1. MgTiIrAl in F-43m: PBEsol+DMFT largest lasting moment of a d shell in the paramagnet 0.000 μB, largest instantaneous moment of a d shell 1.637 μB
2. VIr2Zn in #123: PBEsol+DMFT largest lasting moment of a d shell in the paramagnet 0.276 μB, largest instantaneous moment of a d shell 1.814 μB, mass enhancement of the quasiparticles 1.192
3. WNbS2Se2 in #187: PBEsol+DMFT largest lasting moment of a d shell in the paramagnet 0.232 μB, largest instantaneous moment of a d shell 1.707 μB, mass enhancement of the quasiparticles 1.139
4. AgMn2InTe4 in I-42m: PBEsol+DMFT largest lasting moment of a d shell in the paramagnet 4.816 μB, largest instantaneous moment of a d shell 4.836 μB
5. Mg2V2IBr7 in #8: PBEsol+DMFT (remark: not the ground state) largest lasting moment of a d shell in the paramagnet 2.994 μB, largest instantaneous moment of a d shell 3.078 μB
6. TiBC in #194, on the lattice of ScBC: PBEsol+DMFT largest lasting moment of a d shell in the paramagnet 0.218 μB, largest instantaneous moment of a d shell 1.562 μB, mass enhancement of the quasiparticles 1.236
7. PtPd2In in #123: PBEsol+DMFT largest lasting moment of a d shell in the paramagnet 0.035 μB, largest instantaneous moment of a d shell 0.714 μB, mass enhancement of the quasiparticles 1.034
8. Cu2Sb-type MnAlGe, at 5 GPa: PBEsol+DMFT largest lasting moment of a d shell in the paramagnet 1.989 μB, largest instantaneous moment of a d shell 2.600 μB